Calculated properties

r2SCAN+D3(BJ)+SOC gives Mg3AgZn2 [P4/mmm] a volume per atom of 17.1 Å³ per atom.
hybrid DFT (HSE06) predicts that AlSc3Ru2 [P4/mmm] has a DOS within ~0.2 eV of E_F of 0.373 states/eV per atom.
PBEsol+DMFT gives C49 TiSi2 [Cmcm, orthorhombic] (+2% (100) biaxial strain) a largest paramagnetic-state d-shell local moment at long times of 0.073 μB, a largest unscreened (instantaneous) d-shell local moment of 1.633 μB and a mass enhancement m*/m of 1.104.
PBEsol+D3(BJ) gives GaSeI [P2_1/m, monoclinic] (remark: doubtful: it relaxed to a cell whose proportions differ from the given one's by over 8%; without LO-TO splitting) a maximum zone-center phonon frequency (no LO-TO splitting) of 292 1/cm.
DFT-LDA predicts that Mo2Ru3Ni [P3m1, trigonal] (strained +1.5% in shear between [11-20] and [1-100]) has a theoretical E_gap of 0.00 eV.
DFT (PBEsol) gives CsC [P-62m, hexagonal] a theoretical minimum direct energy gap of 2.875 eV.
HSEsol gives SrPdH4 [Immm, orthorhombic] a shear sound speed (polycrystalline) of 1.999 km s⁻¹ and an elastic Debye temperature θ_D of 290.9 K.
rVV10 gives Al2Ge4O11 [P-1] a volume per atom of 14.0 Å³ per atom.
PET-OMat-S (machine-learned potential) predicts that MgHfAgZn [F-43m, cubic] (remark: without LO-TO splitting) has a maximum zone-center phonon frequency (no LO-TO splitting) of 236 1/cm.
vdW-DF2 predicts that Se [P3_121, trigonal] (strained +2.25% in shear between [11-20] and [0001]) has an E_strained − E_unstrained of 0.825 meV per atom and a shearing stress (τ) of 0.366 GPa.
hybrid DFT (HSE06) gives ScAl3N4 [Amm2, orthorhombic] an average bond length from Sc to its 4 closest atoms of 2.048 Å.
DD-RSH-CAM gives pyrochlore Sc2Si2O7 (-2% (111) biaxial strain) a theoretical minimum direct energy gap of 7.670 eV.
PET-MAD-S 1.6 (machine-learned potential) predicts that CdZn3S3Te [P3m1, trigonal] has a Hill shear modulus of 24.77 GPa, a Hill Young's modulus E_H of 65.51 GPa, a C11 of 93.63 GPa, a C12 of 45.90 GPa, a C13 of 39.47 GPa and a C33 of 118.0 GPa.
DFT (r2SCAN) gives K3LiO2 [Ibam, orthorhombic] (remark: without LO-TO splitting) a maximum zone-center phonon frequency (no LO-TO splitting) of 602 1/cm.
hybrid DFT (HSE06) predicts that VZrCN [R-3m, rhombohedral] has a theoretical E_gap of 0.00 eV.
DFT-LDA gives In4NP3 [Amm2, orthorhombic] a volume per atom of 22.2 Å³ per atom.
hybrid DFT (HSE06) predicts that Mg6Cu2AuBi3 [Immm, orthorhombic] has a softest optical mode frequency at q = 0 (negative if unstable) of -31.68 1/cm.
DFT (r2SCAN) predicts that BaAgZn2Ga [Imm2, orthorhombic] has a heat of formation of -0.27 eV/atom.
r2SCAN+SOC predicts that GeSi10C [P3m1, trigonal] has a theoretical E_gap of 0.00 eV.
PET-OMat-S (machine-learned potential) predicts that Al4P3Sb [Pmm2] has a heat of formation of -0.47 eV/atom.
SevenNet-l3i5 (machine-learned potential) gives BaLa2ZrO6 [R3] a Hill shear modulus of 36.92 GPa, a Hill Young's modulus E_H of 98.70 GPa, a C11 of 187.4 GPa, a C12 of 105.9 GPa, a C13 of 61.73 GPa and a C33 of 118.4 GPa.
PET-MAD-S 1.6 (machine-learned potential) gives FrCs3I4 [Cmmm, orthorhombic] a bulk modulus B of 8 GPa.
PET-OMAD-S (machine-learned potential) predicts that Pt6SiGe3 [C2/m, monoclinic] (+1.6% strain applied along the [100] axis) has a volume per atom of 15.6 Å³ per atom.
optB88-vdW gives K2LuAlO4 [P2/m, monoclinic] an electron effective mass m* of 0.38 mₑ.